Simulation summary

With anisotropic Eliashberg theory in r2SCAN, we obtain for cubic PtAg3 [Pm-3m] a Tc within anisotropic Migdal-Eliashberg theory at the r2SCAN level of 0.0 K.
With r²SCAN, we obtain for hexagonal Pr3HfSb5 [P63/mcm] (remark: 4f moments left out) a magnetic moment of 0.0 Bohr magnetons per atom.
With r2SCAN+rVV10, we obtain for the (110) surface of AgAlSeS [Cc] an E_surf of 0.6 J/m².
Calculations on orthorhombic Y2OsC2 [Pnma] with r²SCAN yield a magnetic moment of 0.0 Bohr magnetons per atom.
Calculations on tetragonal La2SnO [P4/nmm] with r²SCAN yield an E_form of -2.1 eV atom⁻¹.
Calculations on the (100) face of α-bismuth orthoniobate with r²SCAN yield an E_surf of 0.8 J/m².
Calculations on tetragonal NaAlTe2 [I4/mcm] with r2SCAN+rVV10 yield an E_form of -0.8 eV atom⁻¹.
With r²SCAN, we obtain for orthorhombic strontium zincate (SrZnO2) [Pnma] an E_form of -2.3 eV atom⁻¹.
Calculations on tetragonal Li2EuGeSe4 [I-42m] with Boltzmann equation in r2SCAN (remark: without scattering by spins) yield a highest-to-lowest directional ratio of lattice thermal conductivity κl at room temperature obtained by solving the BTE with r2SCAN force constants of 1.29, a minimum over directions of the lattice thermal conductivity κl at room temperature from r2SCAN Boltzmann transport of 1.51 W/m-K and a direction-averaged lattice contribution to the thermal conductivity at room temperature from Boltzmann transport theory at the r2SCAN level of 1.80 W/m-K.
With r2SCAN+U with independent particles and r2SCAN+U's gap, at long wavelengths, we obtain for FeV2O6 [C2/c] a zero-frequency birefringence at the independent-particle level of 0.190 and a static refractive index in the independent-particle approximation of 2.34.
With r²SCAN, we obtain for triclinic FePt8 [P-1] a maximum on-site magnetic moment of 3.55 μ_B, a net magnetization of 0.50 T, an unsigned degree of spin polarisation at EF of 0.00 % and a ferromagnetic stabilization energy relative to the lowest competing magnetic order of 36 meV per magnetic atom.
Calculations on monoclinic GaSiO3 [C2/c] with MPB, on r2SCAN with the gap of HSE06 yield a shortest anomalous-dispersion wavelength λ_min of a waveguide of 705 nm.